First-principles data

Task: estimate the RPBE//rev-vdW-DF2 result for the surface reaction CHCHC(O)CHCHC(ads) + O(ads) → CCHCHC(O)CHC(ads) + OH(ads) on Mo(110).
Answer: transition-state energy relative to the separately adsorbed reactants 1.63 eV

Q: What does RPBE//rev-vdW-DF2 give for the reaction Al(CH3)3Cl* + RhCl2* → Al(CH3)2Cl* + Rh(CH3)Cl2* on Rh(111) (remark: a pose with a barely broken bond is lower; only an estimate, as no saddle converged; further bonds break past the saddle)?
A: The transition-state energy relative to the separately adsorbed reactants is 0.27 eV.

Q: What does optB88-vdW//rev-vdW-DF2 give for the reaction cyclo[C(CHC)CHCCHCHCH]* + O* → cyclo[C(CHC)CCCHCHCH]* + OH* on Ru(10-11) (remark: the same calculation in rev-vdW-DF2 missed its lab check; the barrier may be too low, as DFT didn't follow the whole path)?
A: The transition-state energy relative to the separately adsorbed reactants is 1.68 eV.